Mg$_3$Al$_4$Si$_3$N$_{10}$ (P1, no. 1) was studied in HSE06, where its theoretical E$_g$ equals 5.40 eV.